## O/TiN(111) (1 ML in bulk-continuation N sites, 1/3 of the O present as OH), surface O atom (bonded to 3 Ti, and to Ga of the adsorbate; level with the adsorbate-free surface's top heavy atom) beside intact adsorbed GaEt3, coverage 1.08 per nm²
r2SCAN+rVV10 results
remark: an idealized termination
d_min(O–Ti): 2.04 Å
distance from O to its farthest bonded Ti neighbor: 2.05 Å
r(O_surf–Ga_ads): 2.15 Å